Task: estimate the DD-RSH-CAM result for a Ce_B center in h-boron nitride in P63/mmc, hexagonal (remark: not checked against measurements).
Answer: maximum stable charge state, q_max 1 e and lowest stable charge state q -2 e

Task: estimate the HSE06 result for a Cr_Ge center in zinc-blende Ge0.5Si0.5 in F-43m, cubic (remark: this method missed its lab check).
Answer: maximum stable charge state, q_max 0.00 e and lowest stable charge state q -1 e

Task: estimate the r²SCAN with HSE06 band edges result for a La_Hf center in hafnium dioxide in Pca21, orthorhombic (remark: this method missed its lab check).
Answer: maximum stable charge state, q_max 1 e and lowest stable charge state q -1 e

Q: What does DD-RSH-CAM give for a B_i center in cubic dysprosium(III) oxide (remark: a lower state may be missing; this method missed its lab check)?
A: The maximum stable charge state, q_max is 3 e and the lowest stable charge state q is -1 e.

Task: estimate the HSE06 result for interstitial Ta in CuAu-ordered GaAlAs2 in P-4m2 (an ordered alloy) (remark: a lower state may be missing; this method missed its lab check).
Answer: maximum stable charge state, q_max 2 e and lowest stable charge state q 0.00 e

Q: What does r²SCAN with HSE06 band edges give for Mn on Ge's site in diamond-cubic Ge in Fd-3m (remark: a further charge may be stable; this method missed its lab check)?
A: The maximum stable charge state, q_max is 0.00 e and the lowest stable charge state q is -1 e.

Q: What does DD-RSH-CAM give for a Cl_i center in α-stannous oxide (remark: a lower state may be missing; this method missed its lab check)?
A: The maximum stable charge state, q_max is 1 e and the lowest stable charge state q is 0.00 e.

Task: estimate the r²SCAN with HSE06 band edges result for a Ta_i center in tetragonal rutile stannic oxide (remark: a lower state may be missing; a further charge may be stable).
Answer: maximum stable charge state, q_max 5 e and lowest stable charge state q 0.00 e

Q: What does DD-RSH-CAM give for a Cu_i center in ferroelectric orthorhombic zirconium oxide (remark: a lower state may be missing; the carriers may be the host's own; a further charge may be stable; this method missed its lab check)?
A: The maximum stable charge state, q_max is 3 e and the lowest stable charge state q is -1 e.

Task: estimate the r²SCAN with HSE06 band edges result for Y on Al's site in InAl7N8 in Cm (an ordered alloy, on the 2a site with 4 N neighbours at a mean 1.91 Å) (remark: a further charge may be stable).
Answer: maximum stable charge state, q_max 1 e and lowest stable charge state q 0.00 e

Task: estimate the HSE06 result for Mg on Ga's site in ZnInGaO4 in R3m (remark: a lower state may be missing; the carriers may be the host's own; a charge may not be stable; a further charge may be stable; not checked against measurements).
Answer: maximum stable charge state, q_max 1 e

Task: estimate the HSE06 result for a Mg_Al center in zinc-blende aluminum antimonide (remark: not checked against measurements).
Answer: maximum stable charge state, q_max 0.00 e and lowest stable charge state q -1 e